We ran r2SCAN+rVV10 on Hf0.5Zr0.5O2:Sr (Pca2₁, 3.12% cation-site substitution, 1.56% of O sites vacant for charge balance) ((111) film at -1% biaxial strain, one quasi-random Zr16Hf15SrO63 cell, single domain, axis 1 the long one and 3 along the polarization as counted from fluorite) (remark: not checked against measurements) and found that its piezoelectric constant e33 is -1.71 C/m², its piezoelectric constant e31 is -1.28 C/m², its piezoelectric constant e32 is -1.79 C/m², its piezoelectric constant e15 is -0.18 C/m² and its piezoelectric constant e24 is 0.63 C/m².